- ordered HfS1.5Se0.5 [Cm, #8]: LDA hole eff. mass (directional harmonic avg.) 0.370 m0